Computed values

Task: estimate the r2SCAN result for a neutral phosphorus vacancy (V_{P}) in Ga₅P₂As₃ [Cm] (30-atom simulation cell).
Answer: average nearest-neighbor outward relaxation at the defect site -0.171 angstrom and maximum change in position of a host atom 0.584 angstrom

Q: What does WC give for a neutral silver vacancy (V_{Ag}) in AgCu₂Al₃ [P2/m] (relative to the pure elements, supercell of 36 atoms) (remark: doubtful: it includes the strain energy of another functional's geometry)?
A: The defect formation enthalpy ΔHf is 0.78 eV.

Q: What does PBEsol give for a neutral antimony vacancy (V_{Sb}) (site 1 of 4) in MnCoSb₆ [C2/m] (32-atom simulation cell)?
A: The D(E) averaged from about 0.4 eV below to about 0.4 eV above EF is 0.521 states/eV per atom, the spin polarization near EF is -44.20 %, the net spin magnetic moment per cell is 8.944 Bohr magnetons and the highest spin moment of any atom is 3.216 Bohr magnetons.

Task: estimate the GFN1-xTB (tight binding) result for Si₂CGe [R3m].
Answer: D(E) averaged from about 0.4 eV below to about 0.4 eV above EF 0.162 states/eV per atom